At the MACE-MPA-0 (machine-learned potential) level, a freestanding sheet of YCl3 shows a mean in-plane Young's modulus of the sheet of 12.99 N/m.
At the WC level, ZrWMo2N4 [P-3m1] (-1.5% biaxial strain in the (11-20) plane) (remark: doubtful: the k-mesh, or the interpolation on it, may be too coarse) shows a density of states within about 0.2 eV of the Fermi level of 0.393 states/eV per atom.
At the LDA level, Zr2Fe3Mn3N2 [P-4m2, tetragonal] shows a density of states within about 0.2 eV of the Fermi level of 0.655 states/eV per atom.
According to HSE06@PBE, GaInO3 [R3c, rhombohedral] (-1.5% biaxial strain in the (11-20) plane) has a calculated smallest direct gap of 3.119 eV. Experimentally, unstrained GaInO3 (β-Ga2O3 type, C2/m) has a band gap of 3.3 eV (approximate).